DFT results

crystal; symmetry; case; method; result
(211) MgRu4Si3 surface; #229; -; DFT (r2SCAN); surface formation energy 2.26 J m⁻²
Na2BaGeTe4; #121; -; HSE06, of the electrons alone, at long wavelengths; "linear birefringence 0.029; n 2.552"
(210) HfNbFe4 surface; #216; -; DFT (r2SCAN); surface formation energy 2.75 J m⁻²
GaCl2; Pnna; -; a calculation of effective masses (r2SCAN on HSE06's structure, without spin-orbit coupling); "electron effective mass for density of states calculations 2.55 m0; DOS effective mass md* for holes 15.28 m0; direction-averaged hole mass 11.39 m0; smallest vertical gap to the next band up among states near the conduction band edge 0.00 eV; electron effective mass in the lightest direction 1.54 m0; effective electron mass mn* in the direction of largest mass 2.18 m0"
Ti3Ga2N; #213; -; DFT (r2SCAN); "shear modulus 109 GPa; Young modulus 269 GPa"
CuHgTeI; #33; element: Cu; r2SCAN, harmonic; r2SCAN rms vibrational amplitude of Cu per Cartesian direction at 298 K 0.1654 Å
SrMnO2Br; Cmcm; -; r2SCAN+U; "maximum magnetic moment on an individual atom 3.22 Bohr magnetons; net magnetization 0.00 T; energy gain of the FM state over the most stable alternative spin configuration -44 meV per magnetic atom"
ZrNb2C3; P-3m1; -; linear response in r2SCAN; electron-phonon coupling constant λ 0.71
AuAsS; #11; -; r2SCAN+rVV10, harmonic; "r2SCAN-calculated lowest optical vibrational frequency at Γ (minus sign for imaginary modes) -21 cm⁻¹; r2SCAN frequency of the highest-lying Γ phonon before the LO-TO correction 408 cm⁻¹; min. cell-doubling phonon freq. (r2SCAN, imaginary as negative) -20 cm⁻¹; r2SCAN imaginary soft-mode frequency (most negative value, 0 if none) -21 cm⁻¹; highest phonon frequency calculated with r2SCAN 421 cm⁻¹"
GdCdSn; P-62m; -; DFT (r2SCAN); formation energy from the elements -0.53 eV/atom
(110) zinc blende CaSe surface; -; -; r2SCAN+rVV10; surface formation energy 0.58 J m⁻²
TbSF; #129; -; DFT (r2SCAN); "a-axis lattice thermal conductivity at 300 K (r2SCAN, phonon BTE) 5.65 W/(m K); κph(300 K) parallel to b from the Peierls–Boltzmann equation at the r²SCAN level 5.65 W/(m K); c-axis lattice thermal conductivity at 300 K from the Boltzmann transport equation with r2SCAN 4.57 W/(m K); r2SCAN BTE mean free path Λ50 at 50% thermal conductivity accumulation at 300 K 23.2 nm; direction-averaged phonon thermal conductivity of the isotopically pure crystal at 300 K from the Boltzmann transport equation with r2SCAN 5.30 W/(m K); four-phonon (4ph) share of scattering among the phonons responsible for heat transport at 300 K from the Peierls–Boltzmann equation in r2SCAN 5.6 %"